DFT results

crystal & symmetry & case & method & result \\
\hline
3R-LaCuO$_{2}$ & - & Nb on the Cu site, 1 of 8 replaced & BLYP & net spin magnetisation per cell 2 μB; largest atomic spin magnetic moment 1.734 μB \\
ScBiTe3 & R3m & - & rVV10 & bulk modulus K 34 GPa \\
MgHfBi & - & thin (100)-oriented layer, t$_{film}$ ≈ 11 Å, surface ∥ parent {110}_tet, Hg replacing the outermost Mg & DFT (r2SCAN) & electron work function 4.1 eV \\
AgZnAsO$_{4}$(100) & No. 82 & 5.0 Å thick film & DFT (r2SCAN) & avg. NN distance r$_{NN}$ 1.779 Å; distance between the top and bottom atomic planes of the slab 3.896 Å; smallest interatomic separation 1.673 Å \\